Computed values

| Compound | Space group | System | Theory | Remark | Result |
|---|---|---|---|---|---|
| ScHf₃Co₈ | R3m, no. 160 | - | DFT-LDA | - | density of states N(E) averaged over approximately EF ± 0.4 eV 1.302 states/eV per atom |
| LaPt₂Ge₂ | I4/mmm, no. 139 | on the lattice of UPt2Ge2 | PBEsol+SOC | - | density of states N(E) averaged over approximately EF ± 0.4 eV 0.644 states/eV per atom |
| Al₃B₄N₄P₃ | R3m, no. 160 | - | r2SCAN+rVV10 | - | density of states N(E) averaged over approximately EF ± 0.4 eV 0.086 states/eV per atom |
| Nb2Pt3S4Se6 | P3m1 | - | HSE06+D3(BJ) | - | density of states N(E) averaged over approximately EF ± 0.4 eV 0.248 states/eV per atom |
| W3Te4 | P63/m | - | DFT-LDA | - | density of states N(E) averaged over approximately EF ± 0.4 eV 0.564 states/eV per atom; Hill-averaged shear modulus GH 50.10 GPa; polycrystalline Young's modulus (Hill) 122.9 GPa; C11 126.4 GPa; C12 46.49 GPa; C13 44.22 GPa |
| P | Pa-3, no. 205 | at 3 GPa | r2SCAN meta-GGA | doubtful | density of states N(E) averaged over approximately EF ± 0.4 eV 0.319 states/eV per atom |
| Fe₃CoNi₈ | Cmmm, no. 65 | +0.5% biaxial strain in the (001) plane | DFT (PBEsol) | - | density of states N(E) averaged over approximately EF ± 0.4 eV 0.840 states/eV per atom; spin polarization P close to the Fermi level -58.17 %; largest on-site spin moment 2.801 μB; strain energy 0.412 meV/atom; mean in-plane stress σ∥ (positive = tensile) 1.446 GPa |
| TaW₂ReS₈ | Cm, no. 8 | +1% uniaxial strain along [001] | DFT-LDA | - | density of states N(E) averaged over approximately EF ± 0.4 eV 0.361 states/eV per atom |
| Pt3Ni2CuAl6 | Cmmm | - | AM05 | - | density of states N(E) averaged over approximately EF ± 0.4 eV 0.351 states/eV per atom |
| Cr₂TaNbC₄ | R3m, no. 160 | R3m order with 20% unlike pairs | r2SCAN meta-GGA | - | density of states N(E) averaged over approximately EF ± 0.4 eV 0.383 states/eV per atom; spin polarization P close to the Fermi level 35.53 %; largest on-site spin moment 2.183 μB; energy difference ΔE with respect to the R-3m arrangement having 40% dissimilar-atom pairs 34.55 meV/atom |
| Al₃P₂As | C2/c, no. 15 | - | LAK | - | density of states N(E) averaged over approximately EF ± 0.4 eV 0.283 states/eV per atom |
| MnTaMoIr | P4/nmm, no. 129 | - | DFT (PBEsol) | - | density of states N(E) averaged over approximately EF ± 0.4 eV 0.818 states/eV per atom; spin polarization P close to the Fermi level 47.60 %; largest on-site spin moment 2.840 μB; orbital magnetic moment of the most magnetic element 0.067 μB; relative energy vs. F-43m ordering 16.61 meV/atom |
| TaCu6Al5 | Cmmm | +2.4% biaxial strain in the (001) plane, other dimensions held | mBEEF | - | density of states N(E) averaged over approximately EF ± 0.4 eV 0.397 states/eV per atom |
| Ag2CuNTe4 | P-42c | - | DFT-LDA | - | density of states N(E) averaged over approximately EF ± 0.4 eV 0.494 states/eV per atom |
| TaVIr2 | I4mm | - | DFT-LDA | - | density of states N(E) averaged over approximately EF ± 0.4 eV 0.951 states/eV per atom |
| CeAs₅ | P2₁/m, no. 11 | on the lattice of CeP5 | DFT (PBEsol) | - | density of states N(E) averaged over approximately EF ± 0.4 eV 1.009 states/eV per atom |